a parallel bilayer of WSi2N4 with its upper layer shifted 5/12 of the cell's long diagonal from AbBcBbA AbBcBbA stacking, under a vertical pressure of 4 GPa, sites lettered from the bottom, anions in capitals, AbBcBbA BcCaCcB is at 1/3 | r2SCAN+rVV10 (remark: not checked against measurements) | energy (enthalpy) relative to AbBcBbA BcCaCcB stacking: 14.16 meV per unit cell | vdW gap d_vdW (atomic plane to atomic plane): 2.776 Å | potential step (top vacuum minus bottom vacuum): 168.5 mV